DFT results

Crystal; Space group; System; Theory; Remark; Result; experiment
B2 CoGa; -; -; GGA-PBE; -; average DOS within approximately ±0.4 eV of the Fermi level 0.596 states/eV per atom; -
SnSSe; No. 11; 2D sheet, 3-layer; PBE+D3(BJ); -; electron affinity 5.2 eV; -
LiGaS2 (lithium thiogallate); No. 160; -; PBE+D3(BJ); -; formation energy per atom -1.0 eV/atom; -
PbAl2HfO6; No. 164; (11-20) surface plane, 5.2 Å thick film; DFT-LDA; doubtful: it includes the strain energy of another functional's geometry; surface formation energy 1.0 J/m²; -
Lu4O3S3; No. 6; -; MACE-MPA-0 (machine-learned potential); -; "Hill-averaged shear modulus G_H 30.13 GPa; Young's modulus (Voigt–Reuss–Hill average) 77.34 GPa; maximum zone-centre vibrational frequency of the computational cell 529.0 cm-1; Hill-averaged Poisson ratio 0.283; speed of sound (longitudinal, polycrystalline) 3.622 km/s; S-wave velocity of the polycrystalline material 1.991 km/s"; -
ordered W0.6Mo0.4Si2; No. 12; V(Si)^0 (next to 1 Mo, 5 Si and 4 W), supercell size: 30 atoms, reference: pure elements; SCAN; doubtful: it includes the strain energy of another functional's geometry; energy of formation 3.1 eV; -
ordered Hf0.75Zr0.25SSe; No. 156; 2D sheet, 1-layer slab; r2SCAN+rVV10; doubtful: it includes the strain energy of another functional's geometry; formation energy per atom -1.6 eV/atom; -
TiVO4; No. 65; (100) surface plane, 9.7 Å thick film; GGA-PBEsol; -; work function Φ 5.9 eV; -
RuIrO4; Cmmm; Sb substituting for Ir, 1 in 4; GGA-PBEsol; doubtful: two programs disagree under PBEsol; ΔE_sub -1.0 eV; -
NbMoGe4; No. 26; V(Mo)^0, supercell size: 24 atoms, reference: pure elements; MACE-MPA-0 (machine-learned potential); -; energy of formation 1.6 eV; -
YRu2Si2; No. 139; V(Si)^0, periodic cell with 25 atoms; rSCAN; -; average DOS within approximately ±0.4 eV of the Fermi level 0.632 states/eV per atom; -
GeSiO4; C2221; neutral O vacancy (site 1 of 2), 24-atom cell, from the pure elements; MACE-MPA-0 (machine-learned potential); -; energy of formation 4.5 eV; -
wurtzite gallium nitride; -; (10-10) surface plane, 5.6 Å thick film; HSE06@PBE; -; computed band gap 2.9 eV; bulk GaN (wurtzite, P63mc): band gap = 3.5 eV (300 K)
MgZnO2; R3m; (11-20) surface, 4.9 Å film; HSE06@PBE; -; ionization potential (IP) 6.9 eV; -
ordered In0.5Ga0.5N; No. 122; -; DFT-LDA; doubtful: it includes the strain energy of another functional's geometry; formation energy per atom -0.5 eV/atom; -
FeSi-type ruthenium monosilicide; -; (001) surface plane, 4.7 Å thick film; GGA-PBEsol; -; surface formation energy 2.3 J/m²; -
InAl2As2P; P3m1; neutral P-on-As antisite (next to 4 Al), 54-atom cell, from the pure elements; r²SCAN; -; energy of formation -0.1 eV; -
Si2C3; No. 12; (001) surface plane, 4.2 Å thick film; Tersoff (force field); -; surface formation energy 2.0 J/m²; -
La5YO9; No. 8; V(La)^0 (site 1 of 5), supercell size: 45 atoms, reference: pure elements; r2SCAN+D3(BJ); -; energy of formation 13.7 eV; -
ordered AlP0.5Sb0.5; No. 156; Si(P), 11.1% Si-doped; WC; -; "computed maximum bandgap in the neighbourhood of the Fermi energy 0.327 eV; computed gap between the highest occupied and lowest unoccupied levels 0.000 eV"; -
CaMgC4; No. 8; Mg(i)^0, supercell size: 24 atoms, reference: pure elements; PET-OMat-S (machine-learned potential); -; energy of formation 1.1 eV; -
SnGe7Si2; Cm; P substituting for Ge (site 4 of 7), 1 in 21; PET-MAD-S 1.6 (machine-learned potential); -; ΔE_sub 0.5 eV; -
ordered Mg0.25Zn0.75O; No. 38; -; GGA-PBEsol; doubtful; ε(0) 9; -
VMoN2; No. 187; (11-20) surface plane, 4.2 Å thick film; r²SCAN; -; computed band gap 0.0 eV; -